Computed values

MACE-MPA-0 (machine-learned potential) gives InB4NAs4 (space group No. 160) (-2.4% biaxial strain in the (10-10) plane) an E_strained − E_unstrained of 11.97 meV atom⁻¹ and a direction-averaged in-plane stress σip (positive for tension) of -5.729 GPa. PET-OMat-S (machine-learned potential) gives chromium monocarbide (space group No. 63) (on the lattice of CrB) (remark: without LO-TO splitting) a maximum zone-center phonon frequency (no LO-TO splitting) of 435 1/cm. vdW-DF3-opt1 gives NbCu2 (space group I4/mmm) (on the lattice of NbNi2) a lowest ω_opt(Γ) (< 0 if imaginary) of 205.3 1/cm. PET-OMAD-S (machine-learned potential) gives RuNb2 (space group No. 139) a c44 of 62.93 GPa, a Voigt-Reuss-Hill Poisson ratio ν_VRH of 0.375, a longitudinal wave velocity of the polycrystalline aggregate of 5.355 km/s, a transverse sound velocity vt of the polycrystalline aggregate of 2.394 km/s and a ΘD (elastic) of 317.7 K.